- tetragonal ordered Ge₀.₂₅Si₀.₇₅ (space group P4̄m2, no. 115), Au-for-Ge substitution (Au_Ge), chemically ordered alloy, elemental reservoirs (Δμi = 0 for all species): rev-vdW-DF2 with HSE06 band edges (remark: not checked against measurements) formation energy with Fermi level in mid gap 1.44 eV, most stable charge with Fermi level in mid gap 0.00 e